Simulation summary

LAK + Landauer transport gives the (40-41)[1-210] symmetric tilt grain boundary in hcp Ru (remark: the same calculation in r2SCAN missed its lab check) a specific resistance of 0.613 fΩ m², a mean electron reflection probability of 47.0 % and a Landauer conductance per area of 0.7670 ×10¹⁵ S/m². LAK + Landauer transport gives the CsCl-type NiAl(110) / C54 TiSi2(001) junction (layers listed bottom to top, 8:5 surface-cell match, strain up to 1.9%, close-packed rows of each crystal rotated 24° from those of the previous one, a < b < c setting) (remark: the same calculation in r2SCAN missed its lab check on sharp joins of pure metals; an idealized interface) a specific resistance of 2.72 fΩ m², a mean electron reflection probability (incident from the lower NiAl) of 76.0 %, a mean electron reflection probability (incident from the upper TiSi2) of 55.8 % and a Landauer conductance per area of 0.2427 ×10¹⁵ S/m². PBEsol + Landauer transport predicts that the Σ3 (110) twist grain boundary in rock-salt ZrN (remark: the same calculation in r2SCAN missed its lab check on pure metals' clean boundaries) has a specific resistance of 2.80 fΩ m², a mean electron reflection probability of 76.1 % and a Landauer conductance per area of 0.2716 ×10¹⁵ S/m². LAK + Landauer transport gives the Σ17 (410)[001] symmetric tilt grain boundary in bcc W (remark: the same calculation in r2SCAN missed its lab check) a specific resistance of 1.28 fΩ m², a mean electron reflection probability of 49.6 % and a Landauer conductance per area of 0.3891 ×10¹⁵ S/m². PBEsol + SOC + Landauer transport predicts that the fcc Ir(111) / 3.5 B atoms per nm² / fcc Ir(111) junction (listed from the bottom up, close-packed rows parallel, the two leads aligned) (remark: the same calculation in r2SCAN missed its lab check on sharp joins of pure metals; an idealized interface) has a specific resistance of 0.161 fΩ m², a mean electron reflection probability of 22.6 % and a Landauer conductance per area of 1.402 ×10¹⁵ S/m². r2SCAN + Landauer transport predicts that fcc Cu(111) / ≈10 Å melt-quenched a-W2N / fcc Cu(111) (the lowest in energy of 3 small samples, listed from the bottom up, close-packed rows parallel, the two leads twinned) (remark: this method missed its lab check on sharp joins of pure metals; a learned potential made the glass) has a specific resistance of 2.57 fΩ m², a mean electron reflection probability of 74.1 % and a Landauer conductance per area of 0.2883 ×10¹⁵ S/m². r2SCAN + Landauer transport gives the junction of 7 hcp Ru(0001) monolayers sandwiched between bcc Mo(110) electrodes (bottom-to-top order, 14:15:14 commensurate interface supercell (surface cells per layer), max. strain 1.8%, layer-to-layer twist of close-packed rows 11°, then 11°) (remark: this method missed its lab check on sharp joins of pure metals; an idealized interface) a specific resistance of 1.48 fΩ m², a mean electron reflection probability of 63.4 % and a Landauer conductance per area of 0.4287 ×10¹⁵ S/m². LAK + Landauer transport gives the L12 Al3Sc(111) / one sheet of graphene / L12 Al3Sc(111) junction (listed from the bottom up, matched at 3:16:3 surface cells, strained by up to 0.9%, each crystal's close-packed rows turned from the last one's by 30° then 30°, the two leads aligned, taking the sheet's zigzag rows) (remark: the same calculation in r2SCAN missed its lab check on sharp joins of pure metals; an idealized interface) a specific resistance of 39.4 fΩ m², a mean electron reflection probability of 95.6 % and a Landauer conductance per area of 0.02428 ×10¹⁵ S/m². PBEsol + Landauer transport gives the (0001) twin boundary in WC-type MoP (remark: the same calculation in r2SCAN missed its lab check on pure metals' clean boundaries) a specific resistance of 0.166 fΩ m², a mean electron reflection probability of 11.1 % and a Landauer conductance per area of 0.6712 ×10¹⁵ S/m². PBEsol + SOC + Landauer transport predicts that the bcc W(110) / fcc Ir(111) junction (listed from the bottom up, matched at 14:15 surface cells, strained by up to 1.4%, each crystal's close-packed rows turned from the last one's by 11°) (remark: the same calculation in r2SCAN missed its lab check; an idealized interface) has a specific resistance of 1.49 fΩ m², a mean electron reflection probability (incident from the lower W) of 46.1 %, a mean electron reflection probability (incident from the upper Ir) of 76.9 % and a Landauer conductance per area of 0.4134 ×10¹⁵ S/m². PBEsol + SOC + Landauer transport predicts that the fcc Ir(111) / C54 TiSi2(001) junction (listed from the bottom up, matched at 3:1 surface cells, strained by up to 0.7%, close-packed rows parallel, with a the shortest axis and c the longest) (remark: the same calculation in r2SCAN missed its lab check on sharp joins of pure metals; an idealized interface) has a specific resistance of 1.49 fΩ m², a mean electron reflection probability (incident from the lower Ir) of 79.2 %, a mean electron reflection probability (incident from the upper TiSi2) of 32.7 % and a Landauer conductance per area of 0.3756 ×10¹⁵ S/m². r2SCAN + Landauer transport gives the Ti-terminated rock-salt TiN(111) / fcc Al(111) junction (listed from the bottom up, strained by up to 3%, close-packed rows parallel) (remark: this method missed its lab check on sharp joins of pure metals; an idealized interface) a specific resistance of 2.51 fΩ m², a mean electron reflection probability (incident from the lower TiN) of 76.7 %, a mean electron reflection probability (incident from the upper Al) of 76.5 % and a Landauer conductance per area of 0.3053 ×10¹⁵ S/m². PBEsol + Landauer transport gives the (10-11)[1-210] symmetric tilt grain boundary of hcp Hf (remark: the same calculation in r2SCAN missed its lab check) a specific resistance of 1.84 fΩ m², a mean electron reflection probability of 49.7 % and a Landauer conductance per area of 0.2697 ×10¹⁵ S/m². LAK + Landauer transport predicts that the L1_2 Al3Sc(111) homojunction at an interfacial Cl coverage of 11.5 atoms nm⁻² (stacking from bottom to top, close-packed rows parallel, leads aligned) (remark: the same calculation in r2SCAN missed its lab check on sharp joins of pure metals; an idealized interface; a lower structure may exist) has a specific resistance of 101 fΩ m², a mean electron reflection probability of 98.2 % and a Landauer conductance per area of 0.009731 ×10¹⁵ S/m². LAK + Landauer transport predicts that MnP-type NiSi(010) with 12.3 N/nm² at its interface with another MnP-type NiSi(010) (bottom layer named first, in-plane close-packed directions parallel) (remark: the same calculation in r2SCAN missed its lab check on sharp joins of pure metals; an idealized interface; a lower structure may exist) has a specific resistance of 5.45 fΩ m², a mean electron reflection probability of 75.1 % and a Landauer conductance per area of 0.1379 ×10¹⁵ S/m². r2SCAN + Landauer transport predicts that the bcc Mo(110) / Si-terminated fluorite NiSi2(111) junction (listed from the bottom up, matched at 15:8 surface cells, strained by up to 1.7%, each crystal's close-packed rows turned from the last one's by 5°) (remark: this method missed its lab check on sharp joins of pure metals; an idealized interface) has a specific resistance of 2.22 fΩ m², a mean electron reflection probability (incident from the lower Mo) of 76.3 %, a mean electron reflection probability (incident from the upper NiSi2) of 48.4 % and a Landauer conductance per area of 0.2814 ×10¹⁵ S/m².